free-standing (011) slab of antipolar orthorhombic (Pbca) ZrO₂ with 3 cation layers, indices based on a 10.1 × 5.3 × 5.1 Å unit cell, bare surfaces by r2SCAN+rVV10 (remark: not checked against measurements) → energy of the crystal that it was cut from relative to the bulk monoclinic (P21/c) phase 21.0 meV per cation
Pca2_1 HfO₂ (111) slab in vacuum (5 cation layers), uncapped clean surfaces, c-axis polar by PBEsol on r2SCAN+rVV10 geometries (remark: not checked against measurements) → energy of the crystal that it was cut from relative to the bulk monoclinic (P21/c) phase 60.0 meV per cation, vacuum level at the polarization's positive face minus that at its negative face -2.02 eV
free-standing (001) slab of antipolar orthorhombic (Pbca) Hf₀.₅Zr₀.₅O₂ with 2 cation layers, Miller indices referred to a 10.0 × 5.2 × 5.1 Å cell, alternating Hf and Zr planes, clean surface by r2SCAN on r2SCAN+rVV10 geometries (remark: not checked against measurements) → energy of the crystal that it was cut from relative to the bulk monoclinic (P21/c) phase 41.3 meV per cation